First-principles data

## Cd5Hg2SeTe6 (space group Imm2), Bi substituting for Te (site 1 of 3), 1 in 12
GGA-PBE results
calculated occupied-unoccupied gap: 0.000 eV

## InGaSSe, Ge<sub>Ga</sub> center in a sheet, 1 of 9 replaced
HSE results
remark: doubtful: the step to a band edge, which was taken from another method's bands, may not hold here
calculated occupied-unoccupied gap: 0.317 eV

## YScPt<sub>2</sub>Bi<sub>2</sub> (space group P-4m2, #115), Sn<sub>Bi</sub> center (site 2 of 2), 1 of 8 replaced
GGA-PBEsol results
calculated occupied-unoccupied gap: 0.000 eV

## Te<sub>5</sub>Se (space group P2, #3)
LDA results
calculated occupied-unoccupied gap: 0.184 eV

## MoSeTe (space group P-6m2, #187), Te<sub>i</sub> (q = 0) center, 24-atom supercell
PBE+D3(BJ) results
calculated occupied-unoccupied gap: 0.000 eV

## GaAs (gallium arsenide), Cu<sub>i</sub> (q = 0) center, 32-atom supercell
GGA-PBE results
calculated occupied-unoccupied gap: 0.000 eV

## antifluorite Mg2Ge (space group Fm-3m), Cu substituting for Mg, 1 in 32
GGA-PBEsol results
calculated occupied-unoccupied gap: 0.000 eV

## Ge5Si (space group R3), neutral Si vacancy (site 1 of 2), 24-atom cell
GFN1-xTB (tight binding) results
calculated occupied-unoccupied gap: 0.000 eV

## CdHgSSe (space group R3m, #160), As<sub>Se</sub> center, 1 of 7 replaced
GGA-PBEsol results
calculated occupied-unoccupied gap: 0.000 eV

## Au<sub>2</sub>P<sub>3</sub> (space group C2/m, #12)
BLYP results
calculated occupied-unoccupied gap: 0.000 eV

## Hg<sub>6</sub>SSe<sub>2</sub>Te<sub>3</sub> (space group P3m1, #156), V<sub>Se</sub> (q = 0) center (site 1 of 2), 36-atom supercell
r²SCAN results
calculated occupied-unoccupied gap: 0.000 eV

## CdHgSTe (space group P3m1, #156), V<sub>Cd</sub> (q = 0) center, biaxially strained by +0.8% in the (0001) plane (ordered-cell indices), supercell of 36 atoms
GGA-PBE results
calculated occupied-unoccupied gap: 0.000 eV